- Sn₅SbTe₄ (space group I4/m, No. 87): r²SCAN+rVV10 perceptual lightness L* 88, CIELAB red-green coordinate a* 5, colour coordinate b* -1, CIE 1976 a,b chroma 5